{"compound": "KNiSnS3", "space_group": "P2_1/m, no. 11", "method": "r²SCAN", "nearest neighbours (Ni–S) [Å]": 2.26, "nearest neighbours (Sn–S) [Å]": 2.56, "nearest neighbours (K–S) [Å]": 3.26}
{"compound": "La3CoIn3Ge2", "space_group": "P-62m, no. 189", "method": "r²SCAN", "nearest neighbours (Co–In) [Å]": 2.84, "nearest neighbours (In–Ge) [Å]": 2.96, "nearest neighbours (La–Co) [Å]": 3.02}
{"compound": "C14H10FNO2", "space_group": "P-1, no. 2", "method": "r2SCAN+rVV10", "nearest neighbours (H–N) [Å]": 1.02, "nearest neighbours (C–H) [Å]": 1.08, "nearest neighbours (C–O) [Å]": 1.22, "nearest neighbours (C–F) [Å]": 1.36, "nearest neighbours (C–C) [Å]": 1.37, "nearest neighbours (C–N) [Å]": 1.38}
{"compound": "C8H8O5", "space_group": "P-1, no. 2", "method": "r2SCAN+rVV10", "nearest neighbours (H–O) [Å]": 1.01, "nearest neighbours (C–H) [Å]": 1.08, "nearest neighbours (C–O) [Å]": 1.22, "nearest neighbours (C–C) [Å]": 1.36}
{"compound": "Zr6MoRu5", "space_group": "Cmmm", "method": "r²SCAN", "nearest neighbours (Zr–Ru) [Å]": 2.82, "nearest neighbours (Zr–Mo) [Å]": 2.83}
{"compound": "La2Rh5Ga4", "space_group": "Fmmm, no. 69", "method": "r²SCAN", "nearest neighbours (Rh–Ga) [Å]": 2.44, "nearest neighbours (La–Ga) [Å]": 3.27}
{"compound": "ordered Zr0.25Ti0.75As0.5P0.5", "space_group": "P3m1, no. 156", "method": "r²SCAN", "nearest neighbours (Ti–P) [Å]": 2.44, "nearest neighbours (Zr–P) [Å]": 2.58, "nearest neighbours (Ti–As) [Å]": 2.64}
{"compound": "HfNiCuSi2", "space_group": "I-4m2, no. 119", "method": "r²SCAN", "nearest neighbours (Cu–Si) [Å]": 2.29, "nearest neighbours (Ni–Si) [Å]": 2.29, "nearest neighbours (Hf–Si) [Å]": 2.86}